First-principles data

Compound	Symmetry	Method	Result
rhombohedral Tl3HfSb3Se8	R-3m	r²SCAN+rVV10	average Bader volume per Tl atom 30.7 Å³; average Bader volume per Hf atom 13.8 Å³; average Bader volume per Sb atom 21.9 Å³; average Bader volume per Se atom 32.0 Å³
tetragonal Nb4Mo	I4/m	r²SCAN	incompressibility 190 GPa